Calculated properties

With HSE06, we obtain for Si₂CGe(100) surface (Fmm2) (3.5 Å film) an ionization energy of 5.00 eV.